First-principles data

Task: estimate the r²SCAN molecular dynamics result for the recoil ejection of SiF from the surface of bare buckled-dimer Si(100)-p(2×2) + F (6.8 nm⁻²) (kick along the outward normal to the group SiF as a whole, which has 3 Si-Si bonds to the surface and whose Si lies 1.51 Å below the highest atom, 1.18 nm² cell at 0 K, one trajectory after a recoil of 8.498 eV).
Answer: E_kin,⊥(SiF) at t = 102.99 fs 1.10 eV and E_kin,⊥(SiF) at t = 125.84 fs 0.88 eV